DFT results

## CoMo2W2 (Cm, No. 8), (010) slab, 4.7 Å film
HISS results
N(E) within ~0.2 eV of EF: 0.475 states/eV per atom
spin polarization near the Fermi level: -10.99 %
largest local magnetic moment (spin contribution): 1.915 Bohr magnetons

## Al3NbPt12 (P4/mmm, No. 123), Cd substituting for Al (site 2 of 2), 1 in 6
DFT-HSE06 results
N(E) within ~0.4 eV of EF: 0.401 states/eV per atom

## TiSi2NbC4 (P3m1), neutral Nb-on-Ti antisite, 32-atom cell
DFT-r2SCAN results
N(E) within ~0.4 eV of EF: 0.295 states/eV per atom

## Co7Cu (Imm2, No. 44)
DFT-PBEsol results
frequency of the lowest Γ-point optical mode (negative values denote imaginary frequencies): 106.0 cm⁻¹

## WH (tungsten monohydride) (P-3m1, No. 164), Ta substituting for W, 1 in 18
DFT-PBEsol results
substitution energy: -0.23 eV

## S10TaZr4 (C2/m, No. 12)
SCAN+rVV10 results
N(E) within ~0.4 eV of EF: 0.266 states/eV per atom

## Mg2Pd4YZn (R-3m, No. 166)
MS-B86bl results
N(E) within ~0.4 eV of EF: 0.418 states/eV per atom

## AsP3 (R3m), neutral As vacancy, 64-atom cell
r2SCAN+D3(BJ) results
N(E) within ~0.4 eV of EF: 0.178 states/eV per atom

## As2CoCuLu (F222, No. 22)
DFT-r2SCAN results
a-axis length: 5.521 Å
b: 5.514 Å
cell length c: 10.40 Å
ρ: 9.387 g/cm^3
nearest-neighbor distance averaged over all atoms: 2.487 Å
average bond length from As to its 5 closest atoms: 2.395 Å

## Mg4MnNi7 (C2221), middle pair
DFT-r2SCAN results
N(E) within ~0.4 eV of EF: 0.793 states/eV per atom
largest local magnetic moment (spin contribution): 3.547 Bohr magnetons
pair interaction energy (negative = attractive): 0.057 eV

## Ag2Pt (P2/m, No. 10)
DFT-HSE06 results
theoretical energy band gap: 0.00 eV

## Sn6S2SeTe3 (C2/m), (010) surface, 12.9 Å film
HISS results
EA: 3.72 eV

## B2NP (Pmn21), (100) surface, 4.3 Å film
DFT-r2SCAN results
surface formation energy: 0.77 J/m^2

## AlCrF6 (R-3, No. 148), neutral interstitial Cu, 32-atom cell, from the pure elements
DFT-HSE06 results
remark: doubtful: it includes the strain energy of another functional's geometry
formation energy: 3.74 eV

## ordered Ag8Si0.5Ge0.5 (C2/m, No. 12)
vdW-DF3-opt1 results
theoretical energy band gap: 0.00 eV

## CsCl-type cobalt monosilicide (Pm-3m, No. 221), Zn substituting for Co, 12.5% Zn
PBEsol+DMFT results
largest long-lived d-shell local moment in the paramagnetic state: 0.228 Bohr magnetons
largest equal-time local magnetic moment of any d shell: 1.315 Bohr magnetons